Calculated properties

compound	symmetry	case	functional	result	lab value
orthorhombic MgSiN2	Pna21	+2.4% uniaxial strain along [100]	r2SCAN+D3(BJ)	calculated E_gap 4.61 eV	unstrained MgSiN2 (Pna21): band gap 5.6 eV (X-ray emission and absorption)
Na₂Ag₂SeTe	P6̄m2	-	DFT-LDA	cell volume per atom 22.1 Å^3/atom	-